According to r2SCAN+U+rVV10, C7H14MnO12 in #2 has an electrons per atom (filled shells, Mn 3d) of 5.1, a band centre from the valence band top (filled shells, Mn 3d) of -1.73 eV, an electrons per atom (filled shells, H 1s) of 0.4, a band centre from the valence band top (filled shells, H 1s) of -7.50 eV, an electrons per atom (filled shells, C 2p) of 2.1 and a band centre from the valence band top (filled shells, C 2p) of -5.94 eV.